{"formula": "Hf2PdCu2", "sg": "I4/mmm", "xc": "BEEF-vdW", "mean density of states in a window of roughly ±0.2 eV centred on EF [states/eV per atom]": 0.972}
{"formula": "Ta2Cu2Si2AsP", "sg": "P4mm", "xc": "HISS+SOC", "mean density of states in a window of roughly ±0.2 eV centred on EF [states/eV per atom]": 0.248}
{"formula": "Rh3NiAl4", "sg": "P4/mmm", "xc": "BEEF-vdW", "mean density of states in a window of roughly ±0.2 eV centred on EF [states/eV per atom]": 0.421}
{"formula": "Rh2CuInB", "sg": "P4/mmm", "xc": "r2SCAN+rVV10", "mean density of states in a window of roughly ±0.2 eV centred on EF [states/eV per atom]": 0.242}
{"formula": "LaScC", "sg": "Pmmn", "xc": "DFT-HSE06", "mean density of states in a window of roughly ±0.2 eV centred on EF [states/eV per atom]": 0.548}
{"formula": "Pt2PdGa", "sg": "P4/mmm", "xc": "AM05", "mean density of states in a window of roughly ±0.2 eV centred on EF [states/eV per atom]": 0.508, "avg. Fermi velocity vF [10⁵ m/s]": 6.376}
{"formula": "W2GaC", "sg": "R3m", "case": "+2.4% biaxial strain in the (0001) plane, other dimensions held", "xc": "optB86b-vdW", "mean density of states in a window of roughly ±0.2 eV centred on EF [states/eV per atom]": 0.644, "avg. Fermi velocity vF [10⁵ m/s]": 4.700}
{"formula": "CrGe2", "sg": "I4/mmm", "case": "on the lattice of CrSi2", "xc": "DFT-r2SCAN", "mean density of states in a window of roughly ±0.2 eV centred on EF [states/eV per atom]": 0.106}
{"formula": "In2GaPBi2", "sg": "P3m1", "xc": "DFT-PBEsol", "mean density of states in a window of roughly ±0.2 eV centred on EF [states/eV per atom]": 0.146, "isotropic shear modulus μ (Hill approximation) [GPa]": 18.69, "VRH Young's modulus [GPa]": 49.19, "c11 [GPa]": 71.37, "c12 [GPa]": 33.03, "c13 [GPa]": 27.70}
{"formula": "silver aluminum ditelluride", "sg": "Pmn21", "case": "+0.8% biaxial strain in the (100) plane", "xc": "DFT-PBEsol", "mean density of states in a window of roughly ±0.2 eV centred on EF [states/eV per atom]": 0.027, "elastic strain energy [meV per atom]": 0.827, "mean biaxial stress (tension positive) [GPa]": 0.553}
{"formula": "InPd2Cu", "sg": "Fm-3m", "xc": "TPSS", "mean density of states in a window of roughly ±0.2 eV centred on EF [states/eV per atom]": 0.409, "avg. Fermi velocity vF [10⁵ m/s]": 7.997}
{"formula": "Hf4Mo", "sg": "I4/m", "xc": "DFT-PBEsol", "mean density of states in a window of roughly ±0.2 eV centred on EF [states/eV per atom]": 1.199, "isotropic shear modulus μ (Hill approximation) [GPa]": 50.94, "VRH Young's modulus [GPa]": 133.7, "c11 [GPa]": 167.2, "c12 [GPa]": 93.08, "c13 [GPa]": 81.50}
{"formula": "Sc2HgIn", "sg": "Fm-3m", "xc": "HISS", "mean density of states in a window of roughly ±0.2 eV centred on EF [states/eV per atom]": 0.522, "avg. Fermi velocity vF [10⁵ m/s]": 5.164}
{"formula": "AuCu I", "xc": "DFT-PBEsol", "mean density of states in a window of roughly ±0.2 eV centred on EF [states/eV per atom]": 0.289, "avg. Fermi velocity vF [10⁵ m/s]": 9.343}
{"formula": "CaScPt2Zn", "sg": "I-4m2", "xc": "DFT-HSE06", "mean density of states in a window of roughly ±0.2 eV centred on EF [states/eV per atom]": 0.402}
{"formula": "Sc2TeSe", "sg": "P-6m2", "xc": "SCAN", "mean density of states in a window of roughly ±0.2 eV centred on EF [states/eV per atom]": 0.656, "avg. Fermi velocity vF [10⁵ m/s]": 2.949, "ΔE (vs. P63/mmc phase) [meV per atom]": 65.63}
{"formula": "Zr3Bi2", "sg": "R-3m", "case": "on the lattice of Ti3Bi2", "xc": "DFT-r2SCAN", "mean density of states in a window of roughly ±0.2 eV centred on EF [states/eV per atom]": 0.447}
{"formula": "Lu2ZrIn", "sg": "P4/mmm", "case": "on the lattice of Sc2ZrIn", "xc": "HISS", "mean density of states in a window of roughly ±0.2 eV centred on EF [states/eV per atom]": 0.607}
{"formula": "VN2S6", "sg": "R3", "case": "+0.75% biaxial strain in the (0001) plane", "xc": "SOGGA11", "mean density of states in a window of roughly ±0.2 eV centred on EF [states/eV per atom]": 0.385}
{"formula": "cobalt cyanamide", "sg": "P63/mmc", "xc": "DFT-PBEsol", "mean density of states in a window of roughly ±0.2 eV centred on EF [states/eV per atom]": 0.357}
{"formula": "Rh4AgLi", "sg": "Pmmm", "case": "+2.4% shear strain between [010] and [001]", "xc": "DFT-PBEsol", "mean density of states in a window of roughly ±0.2 eV centred on EF [states/eV per atom]": 1.178, "elastic strain energy [meV per atom]": 2.501, "τ [GPa]": 2.445}
{"formula": "Pd3PtSn4", "sg": "Pm", "xc": "r2SCAN+SOC", "mean density of states in a window of roughly ±0.2 eV centred on EF [states/eV per atom]": 0.249}
{"formula": "Sc3Sb2Te", "sg": "P-3m1", "xc": "r2SCAN+SOC", "mean density of states in a window of roughly ±0.2 eV centred on EF [states/eV per atom]": 0.376}
{"formula": "ZrMoZn4", "sg": "F-43m", "case": "+0.5% biaxial strain in the (111) plane", "xc": "DFT-PBEsol", "mean density of states in a window of roughly ±0.2 eV centred on EF [states/eV per atom]": 0.447, "elastic strain energy [meV per atom]": 0.683, "mean biaxial stress (tension positive) [GPa]": 1.444}